Computed values

TASK predicts that AuAlS2 (#122) has a hole mass (harmonic mean over directions) of 1.127 m_e.

vdW-DF3-opt1 predicts that NaAgCdPbO4 (#82) has a density of states within about 0.2 eV of the Fermi level of 0.388 states/eV per atom.

DFT (r2SCAN) gives ordered Cd0.25Hg0.75Te (#121) a bulk modulus of 40 GPa.

HISS predicts that TiZrIn (#107) (on the lattice of ScZrIn) has a density of states within about 0.2 eV of the Fermi level of 0.552 states/eV per atom and a mean Fermi velocity of 4.476 10⁵ m/s.

hybrid DFT (HSE06) predicts that InGa2BP4 (#160) has a calculated band gap of 0.86 eV.

AM05 predicts that Ba4Pb2BiAsSb2 (Pm) (on the lattice of Ba4Hg2BiAsSb2) has a density of states within about 0.2 eV of the Fermi level of 0.197 states/eV per atom.

hybrid DFT (HSE06) gives CuGeF6 (#2) (-1.5% biaxial strain in the (001) plane, other dimensions held) a mean distance to the nearest neighbour of 1.811 Å, a shortest distance from Cu to its first shell of neighbours of 1.932 Å and a longest distance from Cu to its first shell of neighbours of 1.936 Å.

Experimentally, unstrained BiOF (P4/nmm) has a band gap of 3.6 eV (approximate value). DFT (PBEsol) gives BiOF (bismuth oxyfluoride) (#166) (on the lattice of ErOF) a calculated smallest direct gap of 3.132 eV.

WC gives HfNbNi (P4/nmm) a density of states within about 0.4 eV of the Fermi level of 0.832 states/eV per atom.

DFT (PBEsol) gives HfZrMoCu (#99) a bulk modulus of 143 GPa.

DFT (PBEsol) gives Mg2CdPd3Zn2 (#71) a lowest optical phonon at the zone centre (negative if imaginary) of 83.55 cm⁻¹.

hybrid DFT (HSE06) gives Fe4AsP3Te4 (#1) a calculated band gap of 1.83 eV.

PET-OMat-S (machine-learned potential) predicts that La3FeIn (P4mm) (remark: without LO-TO splitting) has a top optical phonon of 173 cm⁻¹.

r2SCAN+SOC predicts that Ta3VPt4 (#139) has a volume of 15.6 Å³ per atom.

DFT (PBEsol) gives MnRh (#51) (remark: not the ground state; doubtful; without LO-TO splitting) a top optical phonon of 276 cm⁻¹.

hybrid DFT (HSE06) predicts that HfNb3CN3 (#221) has a density of states within about 0.2 eV of the Fermi level of 0.425 states/eV per atom, a shear modulus (Hill average) of 172.1 GPa, a Young's modulus (Hill average) of 438.6 GPa, an elastic constant C11 of 627.4 GPa, an elastic constant C12 of 172.4 GPa and an elastic constant C44 of 142.6 GPa.

rSCAN predicts that VB3 (#166) has a density of states within about 0.2 eV of the Fermi level of 0.346 states/eV per atom.

DFT-LDA predicts that B2NP (P-4m2) has a hole mass (harmonic mean over directions) of 0.257 m_e.

DFT (r2SCAN) predicts that ScGaSb2S6 (#6) (remark: doubtful: it relaxed to a cell whose proportions differ from the given one's by over 8%) has a mean electron mass of 0.86 electron masses.

r2SCAN+SOC predicts that YAu2Si2 (I4/mmm) has a volume of 18.3 Å³ per atom.

rSCAN gives ordered Sc0.5In0.5N (#166) (+2.4% biaxial strain in the (0001) plane, other dimensions held) a calculated band gap of 2.25 eV.

DFT (PBEsol) gives CdAlGaSe3Te (#1) (+1.5% biaxial strain in the (100) plane) a volume of 27.4 Å³ per atom.

hybrid DFT (HSE06) predicts that GdSeF (#129) has a volume of 18.3 Å³ per atom.

DFT (PBEsol) gives ordered Mg0.5Zn0.5Se (#8) an energy of formation of -0.93 eV per atom.